GW (G0W0@r2SCAN) predicts that InOF (Fddd) (start: r²SCAN) has a calculated band gap of 3.75 eV.

optB86b-vdW gives PdSeO3 (#11) a formation energy of -0.68 eV per atom.

HSE06 gives ScSbO4 (Cmmm) a calculated band gap of 3.46 eV.

r²SCAN gives the (01-2) surface of Cu19Sn16 (P1) a surface energy of 0.90 J/m².

r²SCAN predicts that a (31-1)-oriented Sr2ScIrO6 surface (#12) has a surface energy of 1.46 J/m².

r²SCAN gives ZrCuCd (#129) a magnetic moment of 0.00 μB per atom.

r²SCAN predicts that Cu3VO6 (Cmc21) has a magnetic moment of 0.00 μB per atom.

r2SCAN+rVV10 predicts that TaMoN (#129) has a density of 13.13 g/cm³, an energy above competing phases of 10 meV/atom, a cohesive energy of 7.28 eV/atom and a states at Fermi level of 0.23 per eV per atom.

r2SCAN+rVV10 gives ordered Hg0.2Cd0.8Se (#160) a formation energy of -0.62 eV per atom.

HSE06+D3 predicts that ZnGaAsS (Pca21) has a formation energy of -0.65 eV per atom.

r2SCAN+rVV10 predicts that a (170)-oriented PaMnSi2 surface (#63) has a surface energy of 1.73 J/m².

r2SCAN+rVV10 gives a (100)-oriented alpha-MnS surface (#225) an ionization energy of 4.94 eV.

r²SCAN gives Ta11RuSi24 (C2) a magnetic moment of 0.00 μB per atom.

r²SCAN gives a (211)-oriented ScMgAl2 surface (#123) a surface energy of 1.43 J/m².

r2SCAN+rVV10 predicts that Pd2Se3 (#59) has a density of 6.31 g/cm³, an energy above competing phases of 35 meV/atom and a cohesive energy of 3.71 eV/atom.

r2SCAN+rVV10 predicts that EuZnIn2Sn (#107) has a density of 7.42 g/cm³, an energy above competing phases of 48 meV/atom, a cohesive energy of 2.97 eV/atom and a states at Fermi level of 0.23 per eV per atom.